Computed values

DFT-PBEsol run on InScZnO4 (#160), (11-20) biaxial strain, ε = +0.8% finished: lattice constant a = 3.414 Å, lattice constant c = 26.64 Å, density = 5.399 g/cm³, mean distance to the nearest neighbour = 2.034 Å, shortest distance from O to its first shell of neighbours = 1.962 Å, longest distance from O to its first shell of neighbours = 2.252 Å
DFT (LDA) run on Sc3InAlN5 (#160), +3.6% equibiaxial strain in (0001), other strain components zero finished: mean distance to the nearest neighbour = 2.233 Å, shortest distance from N to its first shell of neighbours = 2.180 Å, longest distance from N to its first shell of neighbours = 2.316 Å